DFT results

Within rev-vdW-DF2, W2MoSi6 (No. 12) (+1.5% strain along the [100] axis, no transverse cell relaxation) is found to have a density of states within about 0.2 eV of the Fermi level of 0.101 states/eV per atom.